VW (Pm-3m), Zr atom occupying a vanadium lattice site, 1-in-16 replacement by AM05 (remark: doubtful: it includes the strain energy of another functional's geometry) → substitution energy 1.46 eV
GeCu2O4 (C2/c), Cr atom occupying a Ge lattice site, 1-in-4 replacement by PBEsol (remark: doubtful: it relaxed to a cell whose proportions differ from the given one's by over 8%) → substitution energy -1.27 eV
PdNi4AlP (P4/mmm), Ga atom occupying an Al lattice site, 1-in-4 replacement by HSE06 → substitution energy 0.62 eV
LiCa3SbO6 (R-3c), Na atom occupying a Ca lattice site, 1-in-12 replacement by HSE06 (remark: doubtful: it includes the strain energy of another functional's geometry) → substitution energy 5.63 eV
Zr2AuAg (I4/mmm), In atom occupying an Au lattice site, 1-in-8 replacement by MACE-MPA-0 (machine-learned potential) → substitution energy 0.33 eV
A15-type V3Ge, Sn atom occupying a vanadium lattice site, 1-in-24 replacement by HSE06 → substitution energy 0.98 eV
θ-TaN (P-6m2), Ni atom occupying a Ta lattice site, 1-in-18 replacement by r2SCAN → substitution energy 3.71 eV
Sc4SbTe3 (C2/m), Se atom occupying a Te lattice site (site 1 of 2), 1-in-18 replacement by MS-B86bl → substitution energy -0.55 eV
Ag4HgGe2S7 (Cc), Ga atom occupying a Ge lattice site (site 1 of 2), 1-in-4 replacement by PET-OMAD-S (machine-learned potential) → substitution energy -0.36 eV
LaCu3O4 (Pm-3n), Fe atom occupying a Cu lattice site, 1-in-12 replacement by PBEsol (remark: doubtful) → substitution energy -0.84 eV
fluorite CeO2, Pr atom occupying a Ce lattice site, 1-in-16 replacement by PBEsol → substitution energy 0.66 eV
L10 NbIr, Ca atom occupying an Ir lattice site, 1-in-16 replacement by mBEEF (remark: doubtful: it includes the strain energy of another functional's geometry) → substitution energy 3.80 eV